First-principles data

- RuVBaO6 in P312, (11-20) facet, 10.2 Å film: r2SCAN+D3(BJ)-ATM (remark: not the ground state) ionization energy 5.60 eV
- FeIr2Ni8 in C2/m: DFT-r2SCAN lattice constant a 12.90 Å, lattice constant b 3.574 Å, lattice constant c 5.669 Å, density 11.99 g/cm³, mean distance to the nearest neighbour 2.480 Å, β of the conventional cell 105.5 °
- Ba3SbO6 in R-3: DFT-HSE06 density of states within about 0.4 eV of the Fermi level 0.566 states/eV per atom
- In2Se in P63/mmc, substitutional cadmium impurity at the indium site, 1 in 16: DFT-PBEsol substitution energy -0.04 eV
- Cr2FeS4 in C2/m: DFT-r2SCAN shortest distance between two atoms 2.214 Å
- Al6CoRu3Fe2 in Amm2: PET-OMat-S (machine-learned potential) bulk modulus 181 GPa
- FeB2O4 in C2/c, neutral boron-on-iron antisite, 28-atom cell, from the pure elements: DFT-PBEsol (remark: not the ground state; doubtful: two programs disagree under PBEsol) defect formation energy 2.64 eV
- Hg2Cd2MgTe5 in R3m, (11-20) facet, 6.9 Å film: DFT-HSE06 computed smallest direct gap 1.951 eV
- Ag8AuPt2 in C2/m, (100) facet, 21.0 Å film: DFT-HSE06 computed band gap 0.00 eV
- KCsH2Br4 in I422: WC (remark: doubtful) hole mass (harmonic mean over directions) 1.078 m_e
- Al3InAs3Sb in R3m, (11-20) facet, 8.4 Å film: SCAN+rVV10 computed band gap 1.21 eV
- Zr2Si in I4/mcm, substitutional sodium impurity at the silicon site, 1 in 8: DFT-HSE06 substitution energy 5.38 eV